First-principles data

We ran HSE06 on neutral antisite indium on the palladium sublattice (site 2 of 5) in Pd14InSb (P4/mmm, #123) (calculated in a cell of 32 atoms) and found that its DOS near EF (about ±0.4 eV) is 0.581 states/eV per atom.
We ran SG4 on Zr6CuTe2 (P31m, #157) and found that its DOS near EF (about ±0.4 eV) is 0.717 states/eV per atom.
When PtPd3Ni4Si8 (Pm, #6) is calculated with HSE06, the DOS near EF (about ±0.4 eV) is 0.204 states/eV per atom.
When a neutral ruthenium vacancy defect in YRuGa (P-6m2, #187) (calculated in a cell of 36 atoms) is calculated with SOGGA, the DOS near EF (about ±0.4 eV) is 0.753 states/eV per atom.
When Cu3O (P-31m, #162) is calculated with BEEF-vdW, the DOS near EF (about ±0.4 eV) is 0.282 states/eV per atom.
When a boron dopant on a carbon site (site 1 of 3) in Ti3MoC3N (R3m, #160) (substitution level 1/12) is calculated with GGA-PBEsol, the DOS near EF (about ±0.4 eV) is 0.354 states/eV per atom.
We ran MS-PBEl on Fe3Al2Ge (P63/mmc, #194) and found that its DOS near EF (about ±0.4 eV) is 0.421 states/eV per atom, its electron spin polarization in an energy window around EF is -34.77 % and its largest local spin magnetic moment μ_spin is 1.776 Bohr magnetons.
We ran r2SCAN+SOC on a titanium dopant on a tungsten site (site 2 of 2) in Ta5W2CN6 (P3m1, #156) (25% Ti-doped) and found that its DOS near EF (about ±0.4 eV) is 0.293 states/eV per atom.
We ran GGA-PBEsol on a titanium dopant on a tungsten site (site 3 of 5) in W5GeSi9 (I4mm, #107) (10% Ti-doped) and found that its DOS near EF (about ±0.4 eV) is 0.205 states/eV per atom.
We ran HSE06 on a nickel dopant on a silver site in MgTiAuAg (F-43m, #216) (substitution level 1/8) and found that its DOS near EF (about ±0.4 eV) is 0.491 states/eV per atom.
When a neutral Au-on-Pd antisite in Pd6AuSn12 (R-3) (38-atom cell) is calculated with r²SCAN (remark: doubtful), the DOS near EF (about ±0.4 eV) is 0.456 states/eV per atom.
We ran GGA-PBEsol on Y2Pt6P (C2/m) and found that its DOS near EF (about ±0.4 eV) is 0.377 states/eV per atom.
We ran vdW-DF-C09 on an arsenic dopant on a germanium site in Mg3PtGa3Ge2 (P-62m, #189) (25% As-doped) and found that its DOS near EF (about ±0.4 eV) is 0.227 states/eV per atom.
We ran mBEEF on a germanium dopant on a tin site in Ag7Sn (Fm-3m, #225) (substitution level 1/4) (remark: doubtful) and found that its DOS near EF (about ±0.4 eV) is 0.284 states/eV per atom.
When neutral antisite iron on the niobium sublattice in Nb2FeB2 (P4/mbm, #127) (calculated in a cell of 30 atoms) is calculated with r²SCAN, the DOS near EF (about ±0.4 eV) is 0.387 states/eV per atom, the electron spin polarization in an energy window around EF is 9.45 %, the total spin moment per cell is 15.13 Bohr magnetons and the largest local spin magnetic moment μ_spin is 2.817 Bohr magnetons.
When a cobalt dopant on a copper site in orthorhombic copper germanium selenide (Imm2, #44) (25% Co-doped) is calculated with r²SCAN, the DOS near EF (about ±0.4 eV) is 0.194 states/eV per atom, the electron spin polarization in an energy window around EF is -24.72 %, the total spin moment per cell is 2.251 Bohr magnetons and the largest local spin magnetic moment μ_spin is 2.060 Bohr magnetons.
When Pd2AuBi (Fm-3m, #225) is calculated with HSE03, the DOS near EF (about ±0.4 eV) is 0.301 states/eV per atom.
We ran GGA-PBEsol on a lithium dopant on a copper site in Zr5CuSb3 (P63/mcm, #193) (substitution level 1/4) and found that its DOS near EF (about ±0.4 eV) is 0.617 states/eV per atom.
When Ta2MoZn2 (P4/mbm) is calculated with BLYP, the DOS near EF (about ±0.4 eV) is 0.665 states/eV per atom.
We ran r2SCAN+SOC on ZrTa2 (Fd-3m) and found that its DOS near EF (about ±0.4 eV) is 1.715 states/eV per atom.
We ran WC on a tin dopant on an arsenic site (site 1 of 2) in In5N2As3 (Imm2, #44) (substitution level 1/9) and found that its DOS near EF (about ±0.4 eV) is 0.118 states/eV per atom.
We ran GGA-PBEsol on a magnesium dopant on a tin site in Pd5SnGe (P4/mmm, #123) (substitution level 1/4) and found that its DOS near EF (about ±0.4 eV) is 0.259 states/eV per atom.
When Mo2WVSe5Te3 (Pm, #6) is calculated with r2SCAN-L, the DOS near EF (about ±0.4 eV) is 0.419 states/eV per atom.
We ran PBEsol+SOC on I substituting for Se in NpSbSe (P4/nmm) (1 in 8) and found that its DOS near EF (about ±0.4 eV) is 1.794 states/eV per atom, its total spin moment per cell is 27.77 Bohr magnetons, its largest local spin magnetic moment μ_spin is 3.437 Bohr magnetons and its maximum magnitude of the site-projected orbital moment is 3.332 Bohr magnetons.